With DFT (r2SCAN), we obtain for an O vacancy with Mg in place of Hf beside it near the interface of amorphous HfO2 on amorphous In2O3 (0.6 Å from interface 1 on the amorphous In2O3 side) (remark: one site in one model; a lower state of another sort isn't counted; a lower structure may be missing; not checked against measurements) a passivation reaction energy (negative if exothermic) exchanging atoms with hcp Mg and hcp Hf (Fermi level at mid-gap of amorphous In2O3) of 5.39 eV.